DFT results

PBE0-D3(BJ) run on gaseous P(OtBu)3 finished: closest P-O separation between the central atom and its ligands = 1.606 angstrom, longest phosphorus-oxygen distance from centre to ligand = 1.640 angstrom, partial charge on the central P from IAO population analysis = 1.20 e, q_Bader(P), central atom = 2.30 e